1. solid-state Ga(C5H11N)Cl3 whose C5H11N unit is written C1CCNCC1 in SMILES, molecular crystal, space group P-1, 2 formula units per primitive cell: rev-vdW-DF2 (remark: this method missed its lab check on differences between like compounds; this functional's sublimation energies depend on the pseudopotentials) vibrationless sublimation energy Δ_subE at 0 K 116.0 kJ mol⁻¹, ΔH_sub(298 K) 111.6 kJ mol⁻¹, intermolecular cohesive energy (molecules fixed in their crystal conformation) 123.1 kJ mol⁻¹, energy of the gas-phase optimised molecule relative to the isolated molecule in its crystal conformation -7.2 kJ mol⁻¹